First-principles data

Task: estimate the ωB97M-V/C-PCM//B3LYP-D4 result for the aqueous-phase hydrolysis of the Si-O linkage by H3O⁺ in the SiF3-OSiH3 cluster representing SiO2 (etchant 1 mol dm⁻³, 1 additional explicit solvent water, associative mechanism) (remark: this method missed its lab check; the change with temperature is unreliable; with so few waters the barrier may be far off).
Answer: decadic logarithm of the Eyring–Polanyi rate per bond in s⁻¹ at 80 °C with etchant at 1 mol dm⁻³ -4.5 and decadic logarithm of the Eyring–Polanyi rate per bond in s⁻¹ at 160 °C with etchant at 1 mol dm⁻³ -3.0

Task: estimate the binary-encounter-Bethe (BEB) theory on G0W0 levels//ωB97X-D3(BJ) result for gaseous W(CO)4(PH3) (name: tetracarbonyl(phosphine)tungsten) (remark: not checked against measurements).
Answer: electron-impact ionization rate constant (Maxwellian EEDF, Te = 2 eV) 1.5e-15 m³/s, electron-impact ionization rate constant (Maxwellian EEDF, Te = 3 eV) 8e-15 m³/s, electron-impact ionization rate constant (Maxwellian EEDF, Te = 5 eV) 3.9e-14 m³/s and electron-impact ionization rate constant (Maxwellian EEDF, Te = 10 eV) 1.8e-13 m³/s

Task: estimate the HSE06-D3(BJ)//r²SCAN+rVV10 result for the ligand transfer O* + SOCl2 → O-SOCl* + Cl*, which hands Cl to a top La atom (originally bonded to 6 O) on bare (0001) surface of hexagonal La2O3 (1.20 nm² surface cell) (remark: not checked against measurements; a lower path may exist).
Answer: activation energy Ea, referenced to the adsorbed state 0.03 eV, transition-state energy vs. reactants at infinite separation -1.15 eV, activation barrier in the reverse direction 1.67 eV and overall energy barrier (largest energy rise from any state to any later state) 0.03 eV

Task: estimate the ωB97M-V/SMD//B3LYP-D4 with no outer waters result for [Pb(SO4)(OH)(H2O)]⁻(aq) (distorted trigonal pyramidal, singlet, ligand bound by 1 sulfuryl O; ligand, in any protonation state: sulfate).
Answer: highest occupied orbital eigenvalue εH -9.717 eV, orbital energy of the possibly diffuse LUMO 0.763 eV, solvation energy from a continuum solvent model -388.7 kJ mol⁻¹ and dipole moment about the center of mass 20.87 D

Task: estimate the r²SCAN+rVV10 on rev-vdW-DF2 geometries result for an ordered monolayer of the sulfonic acid C6H6O3S (R-SO3H → RSO3* + ½ H2, R = phenyl) on unmodified nickel (111) (2-molecule cell, 4.81 molecules/nm²) (remark: this kind of calculation missed its lab check; such changes were mostly too negative).
Answer: work function shift relative to the uncoated surface -2.74 eV

Task: estimate the RPBE//rev-vdW-DF2 result for CH3OH(ads) → CH2OH(ads) + H(ads) on Ru(10-15) with 1.2 nm⁻² of preadsorbed 2,4-dimethylpentadienyl (1.69 nm² cell, dmpd: 2,4-dimethylpentadienyl) (remark: any barrier to entering the layer is left out).
Answer: apparent activation energy relative to the gas-phase reactant 0.38 eV

Q: What does CCSD(T)//ωB97X-D3(BJ) give for dissociative electron ionisation of an isolated Nb(SiH3)Cl4 molecule into NbCl4⁺, neutral SiH3 and 2 outgoing electrons (remark: not checked against measurements)?
A: The thermochemical onset at 0 K is 9.20 eV.

Task: estimate the PBEsol on HSE06 geometries result for an Y–H defect pair (Y_Zr–H_i) in hafnium zirconate (HfZrO4) (Pc) (polar orthorhombic phase, Hf and Zr in alternate (001) planes, charge +1, spin 1/2, about C1 symmetry, nucleus: Hf with 7 O at 2.05 to 2.22 Å, 2.15 Å from the atom with the most spin) (remark: a lower, rearranged state exists; the isotropic part lacks core polarization).
Answer: A_iso(¹⁷⁷Hf) -16.5 MHz and ¹⁷⁷Hf anisotropic hyperfine parameter b (A∥ = a + 2b) 0.41 MHz

Task: estimate the HSE06 on r²SCAN geometries result for an O atom (bonded to 2 In, 1 Ga and 1 Zn; 2.81 Å from the defect) at an O vacancy with one H 3.6 Å away (charge -1; as H on metal; the missing O was bonded to 1 In, 2 Ga and 1 Zn; the metals nearest to the vacant site are Ga at 1.3 Å, In at 1.7 Å, Zn at 2.7 Å, Ga at 3.1 Å and Zn at 3.3 Å) in amorphous In-Ga-Zn-O (In:Ga:Zn = 2:1:3) (remark: such values missed their lab check; a learned potential made the glass; metals trap two of the electrons, and in HSE06 such forms are almost never as stable as charge +1).
Answer: ¹⁷O C_Q 2.72 MHz

Task: estimate the harmonic transition-state theory on optB88-vdW//rev-vdW-DF2 result for the reaction Si3H8* → SiH3SiHSiH3* + H* on Si-terminated MnP-type RhSi(011) (axes b < a < c) precovered with 10.1 F per nm² (1.58 nm² cell) (remark: the same calculation in rev-vdW-DF2 missed its lab check on clean surfaces' barriers; the layer has a lower arrangement that the search missed; the surface itself rearranges; counts from the reactant's rearranged layer; the top may be too high, as its layer is in a higher form than the reactant's; may include a further rebuilding of the surface; any barrier to entering the layer is left out; DFT didn't follow the whole path).
Answer: base-10 logarithm of the reaction probability per incident gas molecule at 300 °C, if not blocked by the layer 0.0

Q: What does r²SCAN give for As at the Σ17 (530)[001] STGB in bcc Mo (solute coverage of one atom per 0.87 nm²) (remark: only its sign was checked against measurements)?
A: The ΔW_sep per solute atom (Rice-Wang), as-cleaved solute site, negative for embrittlement is -1.90 eV and the change in the Griffith work of interfacial separation due to the solute (solute left at the site where cleavage finds it) is -0.35 J/m2.

Task: estimate the DD-PBE0 on HSE06 geometries result for C on O's site next to Mg on Al's site in alpha-Al2O3 (R-3c) (charge 0, spin 1/2, about C1 symmetry, nucleus: Al with 5 O at 1.85 to 1.98 Å and 1 C at 2.05 Å, 2.05 Å from the atom with the most spin) (remark: the isotropic part lacks core polarization).
Answer: ²⁷Al Fermi contact coupling A_iso 48.8 MHz and ²⁷Al dipolar hyperfine coupling b (A∥ = a_iso + 2b) 7.40 MHz

Q: What does r²SCAN with HSE06 band edges give for Fe on Al's site in Al7BN8 (Cm) (an ordered alloy, on the 4b site with 4 N neighbours at a mean 1.90 Å) (remark: less sure for a partly filled d or f shell; the host's gap may be too narrow; this method missed its lab check)?
A: The charge-state transition level (0/-) referenced to the VBM is 3.25 eV and the charge-state transition level (0/-) under the CBM is 1.83 eV.

Task: estimate the RPBE//r²SCAN+rVV10 result for the removal of one surface atom as HfF4(g) on fluorinated m-HfO2 (001) surface, bridging F density 7.6 nm⁻², following replacement of 0.9 O nm⁻² at 2 F per O (1.05 nm² surface cell) (remark: not checked against measurements; a rebuilt layer, which a real surface needn't reach; an upper bound; the starting surface has a lower form).
Answer: energy required for removal at the least strongly held site found, any ligands being taken from the surface 2.41 eV

Task: estimate the transition-state theory on RPBE//r²SCAN+rVV10 result for the etch step CCl4(g) → CCl3 (near the surface, with no covalent bond to it) + Cl (on 1 Zn), where the CCl3 is held as a cation (CCl4 breaking its C-Cl bond) on bare ZnS(110) of the F4̄3m zinc-blende polymorph (1.22 nm² surface cell) (remark: not checked against measurements; the saddle may be that of another motion).
Answer: log10 r (r in s⁻¹ per free site) from the gas phase at 1 Torr, 25 °C -21.7, log10 r (r in s⁻¹ per free site) from the gas phase at 1 Torr, 250 °C -11.3 and log10 r (r in s⁻¹ per free site) from the gas phase at 1 Torr, 600 °C -5.6

Task: estimate the HISS result for Ga-site Ag (Ag_Ga) in CuAu-I ordered InGaAs2 (P-4m2) (spin magnetic moments of 1 and 0 μB in charge states -1 and -2, respectively) (remark: such values missed their lab check).
Answer: vertical emission energy for radiative electron capture at charge state -1 0.29 eV, vertical optical ionization energy, electron to the conduction band, initial charge state -2 0.49 eV, vertical transition energy for radiative hole capture, initial charge state -2 0.45 eV and vertical excitation energy from the VBM to the defect level, initial charge state -1 0.66 eV

Q: What does PBEsol + non-self-consistent spin-orbit coupling on rescaled r²SCAN geometries give for a free-standing 1.24 nm thick (10-10) film of Ta2N (P-3m1) (14 atomic layers, both faces Ta-terminated and cut 0.89 Å above the next Ta layer, 300 K, current along [0001]) (remark: not checked against measurements; functionals differ widely on its moments)?
A: The width-normalized ballistic conductance at ΔEF = -0.2 eV is 8.66 G₀/nm, the width-normalized ballistic conductance at ΔEF = -0.1 eV is 9.41 G₀/nm, the width-normalized ballistic conductance at ΔEF = +0.1 eV is 10.3 G₀/nm and the width-normalized ballistic conductance at ΔEF = +0.2 eV is 9.77 G₀/nm.

Q: What does r²SCAN+rVV10 give for Si-doped wurtzite Al0.75Sc0.25N with Si on 6.25% of cation sites and charge-compensating vacancies on 2.08% of cation sites ((0001) film, equibiaxial strain -3%, one SQS realization (Al32Sc12Si3N48), lowest unconstrained path found for polarization switching in 48 f.u.)?
A: The VTS per cation is 22.29 Å³, the c/a at the transition state is 1.702 and the calculated bandgap (at the transition state) is 2.90 eV.

Task: estimate the harmonic transition-state theory on r²SCAN+rVV10//rev-vdW-DF2 result for F loss from SiF3* to give SiF2* and F* on the Si-terminated (210) facet of HfSi (axis convention b < c < a) (remark: the same calculation in rev-vdW-DF2 missed its lab check on barriers).
Answer: log10 k_fwd (s⁻¹) at 200 °C 9.1, log10 k_fwd (s⁻¹) at 300 °C 9.8, log10 k_fwd (s⁻¹) at 400 °C 10.3 and lg(k_rev/s⁻¹) at 300 °C, site-normalised, unit coverages 10.0

Task: estimate the HSE06 result for a C–Ti defect pair (C_Si–Ti_Si) in beta-trisilicon tetranitride (M_tot = 0 μ_B at q = -2, M_tot = 1 μ_B at q = -3, metastable state at q = -2) (remark: it has rearranged away from the named sites; such values missed their lab check).
Answer: energy released on relaxing charge state -2 from the equilibrium geometry of charge state -3 to its own 0.70 eV, SHR in charge state -2, from the geometry of charge state -3 9.8, effective phonon energy ħΩ in charge state -2, along the -2/-3 configuration coordinate 60 meV, energy released on relaxing charge state -3 from the equilibrium geometry of charge state -2 to its own 0.71 eV, SHR in charge state -3, from the geometry of charge state -2 10 and effective phonon energy ħΩ in charge state -3, along the -2/-3 configuration coordinate 57 meV

Q: What does r²SCAN give for an O atom (bonded to 2 In and 1 Ga; 3.53 Å from the defect) at an O vacancy (charge +2; the missing O was bonded to 2 In and 1 Ga; nearest metals In at 1.6 Å, Ga at 2.6 Å, In at 2.6 Å, Ga at 3.1 Å and Ga at 3.6 Å) in amorphous In-Ga-O with In:Ga = 1:2 (remark: not checked against measurements; a learned potential made the glass; includes a lasting rearrangement of the glass; without the cell's charged background, about 0.2 eV higher per unit of positive charge; with the core hole its sign may differ)?
A: The O 1s binding energy shift in the initial-state approximation, relative to the O mean in the pristine film is -0.22 eV and the initial-state oxygen 1s core-electron binding energy minus that of the same atom without the defect is -0.09 eV.

Task: estimate the HSE06-D3(BJ)//r²SCAN+rVV10 result for the etch step (*Cl)(*SbCl)GaCl2 → the surface without it + GaCl3(g) (GaCl3 leaving; once the site has reacted with 3 Cl2) on GaSb(110) at zero adsorbate coverage (1.58 nm² surface cell) (remark: not checked against measurements; it's only for a move to another site; other bonds change too; the saddle may be that of another motion).
Answer: forward activation barrier from an intermediate state 0.77 eV, ETS − E_products(ads) 1.23 eV and overall activation energy with desorption included, taken as the largest climb from any state to a later one 1.74 eV

Task: estimate the r²SCAN on HSE06 geometries result for an Al–F defect pair (Al_Ti–F_O) in rutile (titanium(IV) oxide) (charge +1, spin 1/2, about C1 symmetry, nucleus: O with 2 Ti at 1.87 to 2.03 Å and 1 Al at 1.93 Å, 2.66 Å from the atom with the most spin).
Answer: eQV_zz/h at the ¹⁷O nucleus -1.75 MHz and atomic spin population (Voronoi partitioning) 0.039 electrons

Task: estimate the r²SCAN on HSE06 geometries result for substitutional Tc (Tc_C) in carbon (C) (Fd-3m) (charge +1, spin 1, about Td symmetry, nucleus: C with 4 C at 1.52 to 1.55 Å, 3.93 Å from the atom with the most spin, mean of 12 alike).
Answer: atomic spin population (Voronoi partitioning) 0.004 electrons